Computed values

1. TlInF2 (Imma): DFT-LDA (remark: doubtful) hole effective mass (harmonic mean over directions) 0.962 m_0
2. GeN4O2Ti3 (P1, triclinic): r²SCAN (remark: doubtful) hole effective mass (harmonic mean over directions) 2.017 m_0
3. ordered ZnSe0.5Te0.5 (P3m1, trigonal): v2-sregTM hole effective mass (harmonic mean over directions) 0.274 m_0
4. B2Lu2O4SSe (Cm, monoclinic): GGA-PBEsol (remark: doubtful) hole effective mass (harmonic mean over directions) 0.686 m_0